Cu3UO4 (I4/mmm); LDA+U; net spin moment: 0.1 μB per atom